First-principles data

We ran r2SCAN+D4 on ordered Mg$_{0.2}$Cd$_{0.8}$Se$_{0.2}$S$_{0.8}$ in I$\bar{4}$, tetragonal (remark: doubtful: it includes the strain energy of another functional's geometry) and found that its mixing energy relative to MgCd$_{4}$S$_{5}$ and MgCd$_{4}$Se$_{5}$ in the I$\bar{4}$ structure is -2.485 meV/atom.